r2SCANh predicts that Sr₁₆Ti₆IrNbO₃₂ in P-1 has a calculated energy gap including spin-orbit interaction of 1.61 eV and a signed distance to the hull of all other phases (positive above) of -3 meV/atom.
r²SCAN gives HfMnHg₂ in P4/nmm a calculated energy band gap of 0.00 eV.
r2SCAN+rVV10 predicts that Sr7Cd4As4Te5 in R-3m has a formation energy from the elements of -1.40 eV/atom.
HSE06+D3 gives NiMo₁₃S₂₆ in R3 a mass density of 5.36 g/cm3 and a signed distance to the hull of all other phases (positive above) of 15 meV/atom.